compound  space group  system  theory  remark  result
amorphous In-Ga-Zn oxide (In:Ga:Zn = 4:1:1)  -  In atom (bonded to 6 O at 2.09 to 2.26 Å), defect-free, quenched sample 6  LAK on r²SCAN geometries  such values missed their lab check, which had only other elements; a learned potential made the glass; the sign means little, as η is near 1  quadrupole coupling C_Q of ¹¹⁵In -139 MHz
hydrogen interstitial (H_i) in amorphous In-Sn oxide with In:Sn = 9:1  -  charge -1, as a hydroxyl whose O is bonded to In at 2.18 Å, In at 2.20 Å, In at 2.56 Å, with the next O 2.15 Å from H  DFT (r2SCAN)  a learned potential made the glass; this method's wavenumbers just missed their lab check  harmonic O-H stretch wavenumber 3653 cm-1; O-H bond length 0.971 Å; Bader charge of H 0.58 e
W_3 cluster on α-cristobalite SiO2(101) (4.9 Si-H/nm²)  -  unreacted with the surface  rev-vdW-DF2  the same calculation in r2SCAN+rVV10 missed its lab check; rests on an intact structure that is metastable against reacting with the surface  energy of the heaped or upright form less the flat-lying form 0.00 eV
BH3* on B-precovered Ru(10-15), 11.8 B nm⁻²  -  1.35 nm² cell  r²SCAN+rVV10//rev-vdW-DF2  the same calculation in rev-vdW-DF2 missed its lab check on clean surfaces  adsorption energy (negative if bound) -2.96 eV; change in adsorption energy from the clean surface (positive if weaker) 0.24 eV
tetragonal (P42/nmc) HfO2 with Y on 9.38% of the cation sites and V on 9.38% of the cation sites  -  stress-free, one quasi-random Hf26Y3V3O64 cell  hybrid DFT (HSE06)  not checked against measurements; the tetragonal cell is distorted, and is tetragonal only on average; the cell is held, and may deform if free  mean optical permittivity 4.49
thermal ALD of CoAl on Al/Co-terminated CoAl(110) from Co2(CO)8, then Al(CH3CH(CH2)CH3)3  -  doses: 10 Pa for 2 s then 100 Pa for 10 s, with 5 s purges  a mean-field microkinetic model on r²SCAN+rVV10//rev-vdW-DF2 (worse than guessing on published processes)  this model missed its lab check; growth from the precursor alone may be false; the model has no sink for the precursor's carbon, so any that stays limits growth; the slab's lower magnetic state isn't used; unlimited, CVD-like growth from an endless supply of gas, off the film's composition, with solid C favoured; not yet steady  net Al growth per cycle (200 °C) 0.011 atoms/nm²; net Co growth per cycle (200 °C) 22 atoms/nm²; net Al growth per cycle (300 °C) 0.00 atoms/nm²; net Co growth per cycle (300 °C) 550 atoms/nm²; net Al growth per cycle (400 °C) 0.00 atoms/nm²; net Co growth per cycle (400 °C) 1.3 atoms/nm²
the gas-phase dissociative electron attachment e⁻ + Zr(MeCp)Me → ZrMe⁻ + MeCp  -  -  CCSD(T)//ωB97X-D3(BJ)  not checked against measurements  thermochemical threshold energy at 0 K 3.89 eV
Si at the coincidence interface of Ir(111) with Ti(0001)  -  substituting for Ir 1.1 Å from the interface plane, one solute atom per 1.02 nm², matched at 16:13 surface cells, rotated by 13.9°, Ti strained by 2.7% and 2.7%  DFT (r2SCAN)  not checked against measurements; an idealized interface, with no sites tried inside the Ti; the interface's composition is only metastable; a lower structure may exist  segregation energy from a substitutional site in bulk Ir (negative if bound) 0.08 eV
zirconium disilicide  No. 63  C49 structure, axes c < a < b, in tension along [001], other stresses relaxed  DFT (r2SCAN)  past the first instability in r2SCAN  volume change (at 25% tensile strain) 13.2 %; volume change (at 27.5% tensile strain) 13.7 %
non-crystalline In–Ga–Zn oxide with [In]:[Ga]:[Zn] = 3:1:1  -  O atom (bonded to 2 In, 1 Ga and 1 Zn; 3.60 Å from the defect) at an O vacancy (charge +2; the missing O was bonded to 1 In and 2 Ga; nearest metals Ga at 2.1 Å, Ga at 2.2 Å, In at 2.8 Å, In at 3.4 Å and In at 3.5 Å)  DFT (r2SCAN)  not checked against measurements; a learned potential made the glass; without the cell's charged background, about 0.2 eV higher per unit of positive charge; with the core hole its sign may differ  initial-state O 1s binding-energy shift (relative to its element's mean in the defect-free film) -0.15 eV; initial-state O 1s binding-energy shift (relative to the same atom without the defect) 0.18 eV
Mg3CdTe4  P-43m  Ru on Cd's site, an ordered alloy  r²SCAN+rVV10  the spin is unsure  local moment on the Ru atom (charge -1, in its PAW sphere) 2.26 μB
H abstraction from HCHO* forming HCO* and H* on Ir(111) functionalized with 3.1 acac per nm²  -  1.61 nm² cell, acac: acetylacetonate  RPBE//rev-vdW-DF2  the layer has a lower arrangement that the search missed; the layer rearranges into a higher form than its reference, and a lower one may exist; the search may have missed a lower arrangement of the layer; any barrier to entering the layer is left out; the saddle is mainly another motion than the bond's breaking  energy of the transition state relative to the gas-phase reactant 0.38 eV
free-standing (101) slab of polar orthorhombic (Pca21) Hf0.5Zr0.5O2 with 8 cation layers  -  polar axis c, Hf and Zr in alternate planes, at -3% biaxial strain, with 1 × (OH⁻ added on the positive face and H⁺ added on the negative face) per 35 Å² cell  one-shot HSE06 on r²SCAN+rVV10 orbitals and geometries  not checked against measurements; the bare film is only metastable; sensitive to the arrangement of H  change in ionisation energy from the bare film (from the bulk band edge, mean of both faces) -0.41 eV
monoclinic gallium sesquioxide  -  Ca–vacancy complex (Ca_Ga–V_O), on the O site with 3 Ga neighbours at a mean 1.91 Å and the Ga site with 6 O neighbours at a mean 2.00 Å, net spin 0 μB at charge +1 and 1 μB at charge 0  DFT (r2SCAN)  one charge is never the lowest (negative U); such values missed their lab check  relaxation energy (charge +1, from the geometry of charge 0) 1.92 eV
monoclinic hafnium(IV) oxide  No. 14  Nb–F complex (Nb_Hf–F_i), charge +1, spin 1/2, about C1 symmetry, nucleus: Hf with 7 O at 2.05 to 2.26 Å, 3.01 Å from the atom with the most spin  r²SCAN on HSE06 geometries  the isotropic part lacks core polarization  isotropic ¹⁷⁷Hf hyperfine coupling a -5.89 MHz; axial ¹⁷⁷Hf hyperfine coupling b (A∥ = a + 2b) -0.26 MHz
reaction SiH2I2* → SiH2I* + I* on Si-terminated PtSi(011) (axes b < a < c) precovered with 6.3 I per nm²  -  1.58 nm² cell  optB88-vdW//rev-vdW-DF2  the same calculation in rev-vdW-DF2 missed its lab check on clean surfaces' barriers; the barrier may be too high, as the path starts above the reactants' lowest state; the layer rearranges into a higher form than its reference, and a lower one may exist; it binds differently on the clean surface  energy of the transition state less that on the clean surface, both relative to the gas 1.73 eV